Calculated properties

compound, symmetry, method, volume [Å^3/atom]
Ba₃HfPb₂O₉, No. 38, PBEsol, 15.2